Calculated properties

With r²SCAN, we obtain for RhNi$_2$Sc$_8$ in C2/m a L* value of 74, a colour parameter a* of 2, a b* coordinate in CIELAB colour space of 1 and a C*$_{ab}$ of 2.
With r²SCAN, we obtain for GaTi$_3$C in C2/m a number of 3d electrons per titanium atom in filled states of 2.8, a centre of gravity of the occupied Ti 3d states with respect to the Fermi energy of -1.76 eV, a number of 4s electrons per gallium atom in filled states of 1.2, a centre of gravity of the occupied Ga 4s states with respect to the Fermi energy of -6.74 eV, a number of 4p electrons per gallium atom in filled states of 2.5 and a centre of gravity of the occupied Ga 4p states with respect to the Fermi energy of -2.70 eV.
Calculations on RhIrAl2 in P4/mmm with r²SCAN yield a 4d-projected local density of states at the Fermi level per eV per rhodium atom of 0.42, a 5d-projected local density of states at the Fermi level per eV per iridium atom of 0.30 and a 3p-projected local density of states at the Fermi level per eV per aluminum atom of 0.11.
Calculations on Hg$_4$Ba in I4/mmm with r²SCAN yield a volume-normalized absorption cross section of a small nanosphere in water (400–700 nm) of 18 μm²/μm³ and a volume-normalized absorption cross section of a small nanosphere in water (700–1350 nm) of 4.7 μm²/μm³.